LiNi6Ga6 [Immm]
functional: r2SCAN meta-GGA
volume: 12.9 Å³ per atom

Zr6CuBi2 [P-62m]
functional: r2SCAN meta-GGA
energy of the cheapest swap of two unlike atoms: 1.55 eV

Ce5Sn3(112) slab [#140]
functional: r2SCAN+rVV10
surface energy: 1.09 J/m²

NaSbSe2 [#166]
functional: r2SCAN meta-GGA
formation energy: -0.72 eV per atom